DFT results

We ran r²SCAN on orthorhombic UAs₂ (Pnma, #62) and found that its plasma energy ħω_p is 1.27 eV, its root mean square (RMS) electron velocity on the Fermi surface is 2.08 ×10⁵ m/s, its interconnect figure of merit ρλ is 71.9 ×10⁻¹⁶ Ω m², its minimum plasma frequency is 1.08 eV, its maximum plasma energy ħω_p is 1.47 eV and its ρ_0λ along the best axis is 59.4 ×10⁻¹⁶ Ω m².

When monoclinic CaY₂HfAs₄ (P2/m, #10) is calculated with r²SCAN (remark: metallic, and in good metals electrons carry most of the heat), the K/μ is 1.45, the longitudinal sound velocity v_L is 5.06 km/s, the v_t is 3.03 km/s, the average sound speed v_avg is 3.35 km/s, the T_Debye is 349 K and the κ_L,min is 0.75 W m-1 K-1.

When tetragonal Y₂Sc₂Sn₂O (I4/mmm, #139) is calculated with r²SCAN, the V_zz at the Sn nucleus is -0.01 ×10²¹ V/m², the V_zz at the O nucleus is 2.40 ×10²¹ V/m², the η of the EFG at O is 0.00, the absolute value of eQV_zz/h at the oxygen nucleus is 1.49 MHz and the highest O NQR frequency is 0.446 MHz.

When monoclinic C₃H₈Cl₄N₂O₂W (P2₁/c, #14) is calculated with r²SCAN+rVV10, the binding energy per atom relative to free atoms (SOC included) is 4.20 eV atom⁻¹.

When monoclinic C₄H₁₄Cl₂N₂Pd (P2₁/c, #14) is calculated with r²SCAN, the band gap E_g neglecting spin-orbit coupling (r2SCAN) is 2.76 eV.

We ran r²SCAN on paraelectric KH₂AsO₄ and found that its average Bader volume of K is 20.1 Å3, its average Bader volume of H is 1.2 Å3, its average Bader volume of As is 8.0 Å3 and its average Bader volume of O is 17.9 Å3.

When Nb2Ni3Ga (Fmmm) is calculated with r²SCAN, the mean atomic volume is 13.3 Å³/atom.

When monoclinic Sr₈Mg₂Zn (C2/m, #12) is calculated with r²SCAN, the absolute value of eQV_zz/h at the zinc nucleus is 6.68 MHz and the highest Zn NQR frequency is 1.78 MHz.

We ran r²SCAN on triclinic Tl₂PbSnF₆ (P1, #1) and found that its electron effective mass m_e* at 5° to [1−11] is 0.70 m0, its electron effective mass m_e* at 18° to [10−1] is 0.96 m0 and its m_e* at 18° from b is 1.3 m0.

When WMo (P-1) is calculated with r²SCAN, the average Bader volume of W is 16.4 Å3 and the average Bader volume of Mo is 15.2 Å3.

We ran r²SCAN on orthorhombic MgZnAl₆ (Amm2, #38) and found that its lightness in the CIE L*a*b* color space is 94, its a* (CIELAB colour) is -1, its CIELAB b* is -2 and its CIELAB chroma is 2.

When triclinic MgV₆O₅F₁₉ (P1, #1) is calculated with r²SCAN+U+rVV10, the in-plane conduction-band effective mass is 9.9 m0, the electron effective mass m_n* (density of states) is 12 m0, the N_C (300 K) is 1.1e+21 cm^-3, the energy offset of the next same-spin conduction band is 0.00 eV, the hole effective mass is 12 m0 and the in-plane hole effective mass m*_h,∥ is 7.7 m0.